Computed values

ZrSi2 [Cmcm], Hf on Si's site, the lowest of the inequivalent sites, rich limits set by the pure elements or spontaneous vacancies, ignoring other compounds
functional: RPBE on r2SCAN geometries
remark: not checked against measurements
defect formation energy of dissolved Hf, Zr-rich chemical potentials, bulk Hf reference: 0.43 eV
defect formation energy of dissolved Hf, Si-rich chemical potentials, bulk Hf reference: 1.26 eV

WN [Pm-3m, cubic], Pt at an interstitial site (Pt_i)
functional: PBEsol on r2SCAN geometries
remark: not checked against measurements; it pushes an atom of W off its site
solution energy of Pt relative to bulk Pt: 3.49 eV

excess Ge atom in non-crystalline AlN, charge state q = 0, lowest-energy site per supercell, averaged over supercells
functional: HSE06 on r2SCAN geometries
remark: not checked against measurements; a learned potential made the glass
E_sol vs. isolated Ge atom: -1.59 eV

Ta4N3 [I4/mmm, tetragonal], fluorine trapped by the nitrogen vacancy, most favorable of the nonequivalent N sites, F surrounded by 5 Ta and 4 N, counting the cost of creating the vacancy, chemical potentials of F from gaseous F2 and of N from its elemental phase
functional: r²SCAN
remark: not checked against measurements
solution energy E_sol excluding zero-point energy: 0.83 eV
zero-point-corrected energy of solution ΔE_sol: 0.86 eV

excess Ir atom in non-crystalline TiSi2O6, charge state q = +2, electron chemical potential at midgap, average over the cells' most stable sites
functional: HSE06 on r2SCAN geometries
remark: not checked against measurements; a learned potential made the glass; the glass settled further in some cells
E_sol vs. isolated Ir atom: -3.26 eV

Zr [P63/mmc], Cr on Zr's site
functional: PBEsol on r2SCAN geometries
remark: not checked against measurements
solution energy of Cr relative to bulk Cr: 1.33 eV

Ti2CN [I41/amd], interstitial Be, an ordered alloy
functional: optB86b-vdW on r2SCAN geometries
remark: not checked against measurements
solution energy of Be relative to bulk Be: 3.22 eV

TaN [P-62m], interstitial Zn
functional: r²SCAN
remark: not checked against measurements; may not be converged with the cell's size; it pushes an atom of N off its site
solution energy of Zn relative to bulk Zn: 7.89 eV

excess Ga atom in non-crystalline HfO2, charge state q = 0, lowest-energy site per supercell, averaged over supercells
functional: HSE06 on r2SCAN geometries
remark: not checked against measurements; a learned potential made the glass; charge or spin leaves the guest in some cells; the glass settled further in some cells
E_sol vs. isolated Ga atom: -0.29 eV

CaMgSi2O6 glass, one H2 molecule, lowest-energy interstitial site of one cell, centre 2.6 Å from the nearest pristine host atom, shortest contact with the host H···O 2.42 Å
functional: rev-vdW-DF2 on r2SCAN+rVV10 geometries
remark: not checked against measurements; a learned potential made the glass
incorporation energy E_inc (free-gas reference, negative means bound): -0.17 eV

TiSi2 [Cmcm, orthorhombic], Fe-on-Si substitution (Fe_Si), lowest-energy inequivalent site
functional: optB86b-vdW on r2SCAN geometries
remark: not checked against measurements
heat of solution of iron (references: bulk Fe and bulk Si): 0.63 eV

NbSi2 [P6_222, hexagonal], La-on-Nb substitution (La_Nb), chemical potentials bounded by the elemental phases or spontaneous vacancy formation, competing compounds not considered
functional: optB86b-vdW on r2SCAN geometries
remark: not checked against measurements
defect formation energy of dissolved La, Nb-rich chemical potentials, bulk La reference: 3.86 eV
defect formation energy of dissolved La, Si-rich chemical potentials, bulk La reference: 2.26 eV

TiSi2O6 glass, one NH3 molecule, lowest-energy interstitial site of one cell, centre 2.42 Å from the nearest pristine host atom, shortest contact with the host H···O 2.17 Å
functional: PBE0-D3(BJ) on r2SCAN+rVV10 geometries
remark: not checked against measurements; a learned potential made the glass; bonds of the glass change
incorporation energy E_inc (free-gas reference, negative means bound): -1.09 eV

TaC [Fm-3m, cubic], Os-on-Ta substitution (Os_Ta), chemical potentials bounded by the elemental phases or spontaneous vacancy formation, competing compounds not considered
functional: PBEsol on r2SCAN geometries
remark: not checked against measurements
defect formation energy of dissolved Os, Ta-rich chemical potentials, bulk Os reference: 3.01 eV
defect formation energy of dissolved Os, C-rich chemical potentials, bulk Os reference: 2.58 eV

W [Im-3m, cubic], substitutional K dopant (K_W)
functional: optB86b-vdW on r2SCAN geometries
remark: not checked against measurements
solution energy of K relative to bulk K: 6.87 eV

TiAl3 [I4/mmm], Rh on Al's site, the lowest of the inequivalent sites, rich limits set by the pure elements or spontaneous vacancies, ignoring other compounds
functional: r²SCAN
remark: not checked against measurements
defect formation energy of dissolved Rh, Ti-rich chemical potentials, bulk Rh reference: -0.82 eV
defect formation energy of dissolved Rh, Al-rich chemical potentials, bulk Rh reference: -0.24 eV

NbN [P-6m2, hexagonal], oxygen trapped by the niobium vacancy, O with 2 Nb and 4 N neighbors, including Nb vacancy formation, chemical potentials from gaseous O2 for O and the pure element for Nb
functional: r2SCAN+rVV10 on rescaled r2SCAN geometries
remark: not checked against measurements
solution energy E_sol excluding zero-point energy: 3.10 eV
ZPE-corrected solution energy (ZPE from r2SCAN): 3.15 eV

single La interstitial in densified amorphous SiO2, charge state q = +2, electron chemical potential at midgap, average over the cells' most stable sites
functional: r2SCAN+rVV10 on r2SCAN geometries
remark: not checked against measurements; the glass is a bond-switching model
solution energy relative to bulk La: -1.19 eV
E_sol vs. isolated La atom: -5.41 eV

AuAl2 [Fm-3m, cubic], La-on-Au substitution (La_Au), chemical potentials bounded by the elemental phases or spontaneous vacancy formation, competing compounds not considered
functional: optB86b-vdW on r2SCAN geometries
remark: not checked against measurements
defect formation energy of dissolved La, Au-rich chemical potentials, bulk La reference: 3.56 eV
defect formation energy of dissolved La, Al-rich chemical potentials, bulk La reference: 2.24 eV

Nb [Im-3m, cubic], B at an interstitial site (B_i), minimum-energy position, 6 Nb around B, α-B (rhombohedral) as the B source
functional: RPBE on rescaled r2SCAN geometries
remark: the same calculation in r2SCAN missed its lab check on heats of solution
solution energy E_sol excluding zero-point energy: 0.01 eV

Ru2Al3 [I4/mmm], Be on Ru's site
functional: PBEsol on r2SCAN geometries
remark: not checked against measurements
heat of solution of beryllium (references: bulk Be and bulk Ru): 1.83 eV

TiC [Fm-3m, cubic], helium trapped by the carbon vacancy, He coordinated by 6 Ti and 12 C, vacancy formation energy included, He referenced to He gas and removed C to elemental C
functional: r²SCAN
remark: not checked against measurements
solution energy E_sol excluding zero-point energy: 2.77 eV
zero-point-corrected energy of solution ΔE_sol: 2.82 eV

Ni2Al3 [P-3m1, trigonal], W-on-Al substitution (W_Al), most stable of the symmetry-inequivalent sites, chemical-potential limits from the pure elements or the onset of spontaneous vacancies, other compounds neglected
functional: optB86b-vdW on r2SCAN geometries
remark: not checked against measurements
defect formation energy of dissolved W, Ni-rich chemical potentials, bulk W reference: 1.50 eV
defect formation energy of dissolved W, Al-rich chemical potentials, bulk W reference: 2.53 eV

RuTi [Pm-3m, cubic], La-on-Ru substitution (La_Ru)
functional: r²SCAN
remark: not checked against measurements; may not be converged with the cell's size
heat of solution of lanthanum (references: bulk La and bulk Ru): 6.06 eV